First-principles data

Compound	Theory	Result
substitutional P on Si site 1 of plane 3, with 4 Si nearest neighbors, in sample 3 of an amorphous Ti0.33Si0.67 contact to Si	r2SCAN (VASP, unrelaxed, k points: 4)	dopant segregation energy referenced to the bulk -0.43 eV; n-SBH change -0.740 eV
B for Ge in plane 4 (site 3, with 3 Ge and 1 Si as neighbours) at a contact of amorphous Ti0.50(Si,Ge)0.50 on Si0.5Ge0.5, sample 3	r2SCAN (VASP, unrelaxed)	dopant segregation energy referenced to the bulk -0.16 eV; n-SBH change 0.622 eV
substitutional Ga on Si site 10, coordinated by 4 Ti and 3 Si, on the film side of the interface between Si and amorphous Ti0.50Si0.50 (wide sample 10)	HSE06 + spin-orbit coupling	dopant segregation energy referenced to the bulk -1.28 eV; n-SBH change -0.007 eV
B for Si in the film (site 2, with 4 Ti and 4 Si as neighbours) at a contact of amorphous Ti0.50Si0.50 on Si, sample 3	HSE06 (VASP, unrelaxed, k points: 2)	dopant segregation energy referenced to the bulk -1.14 eV; n-SBH change 0.04 eV
Sb for Si in the film (site 4, with 7 Ti and 3 Si as neighbours) at a contact of amorphous Ti0.50Si0.50 on Si, sample 3	r2SCAN (VASP, relaxed)	dopant segregation energy referenced to the bulk 0.62 eV; n-SBH change 0.01 eV; volume expansion caused by the dopant 8.54 Å³
a-Ti0.33(Si,Ge)0.67/Si0.5Ge0.5 contact sample #2 with As_Ge at film site #1 (1 Ti + 4 Ge coordination)	HSE06 + spin-orbit coupling	dopant segregation energy referenced to the bulk -1.14 eV; n-SBH change -0.133 eV
substitutional P on Ge site 6 of plane 4, with 2 Ge and 2 Si nearest neighbors, in wide sample 6 of an amorphous Ti0.50(Si,Ge)0.50 contact to Si0.5Ge0.5	HSE06 + spin-orbit coupling	dopant segregation energy referenced to the bulk -0.77 eV; n-SBH change -0.492 eV